crystal, space group, theory, mean imaginary part of the interband dielectric function from 800 to 2500 nm
TiAs, P63/mmc, r2SCAN, 35
DyNiAl4, Cmcm, r2SCAN, 37
monoclinic AlInAu3, "P2_1/m, monoclinic", r2SCAN, 60
tetragonal Pt5Ni4, "I4/mmm, tetragonal", r2SCAN, 48
Ti3InN, Cmcm, r2SCAN, 28
orthorhombic SnPd3Ba3, "Cmcm, orthorhombic", r2SCAN, 29
Mo2FeGaN, P4/mmm, r2SCAN, 37
monoclinic Pd3Ta4Te16, "C2/m, monoclinic", r2SCAN+rVV10, 27
tetragonal Cu5Rh4, "I4/mmm, tetragonal", r2SCAN, 72
cubic In5CaS8, "F-43m, cubic", r2SCAN+rVV10, 1.4
hexagonal CuNi3, "P-6m2, hexagonal", r2SCAN, 42
tetragonal CoNb4Si, "P4/mcc, tetragonal", r2SCAN, 48